First-principles data

crystal; case; method; remark; result
Si(100)-(2×1), with one Cl on each dimer atom; "etch step Cl2(g) → Cl (held as an anion, near the surface but with no covalent bond to it) + Cl (on a further Si and a further Si), with the surface's Si-Si parted (the first reaction of Cl2 near the Ge-Si back bond of (*Si)2(*SiCl)GeCl; Ge in place of the reacting Si atom), 1.18 nm² cell"; rev-vdW-DF2//r2SCAN+rVV10; "r2SCAN+rVV10 missed its lab check on barriers; another bond may react more easily"; "E_a from the adsorbed state 0.72 eV; transition-state energy relative to the separated reactants 0.53 eV; reverse barrier 0.31 eV; overall barrier (largest rise from any state to a later one) 0.72 eV"
amorphous SiO2 surface with 1.4 free OH/nm²; etch step (*O)3Si(OH) + HF(g) + H2O(g) → (*O)2SiF(OH) + *OH + H2O(g) (HF breaking the Si-O back bond, with H2O as the proton's relay), scission of the 1.66 Å bond at the Si with starting Si-O bonds of 1.62, 1.63, 1.65 and 1.66 Å, in-plane cell area 1.45 nm²; HSE06-D3(BJ)//r2SCAN+rVV10; "r2SCAN+rVV10 missed its lab check on barriers; a lower adsorbed state, with the proton already passed, may exist; one patch of a glass that a learned potential made; one site of one small amorphous model; the surface is metastable, as it has a lower form"; E_a (from the adsorbed state) 0.64 eV